Simulation summary

formula  space group  theory  magnetic moment [μB per atom]
Zr$_2$PtSi$_2$  Immm  r2SCAN meta-GGA  0.00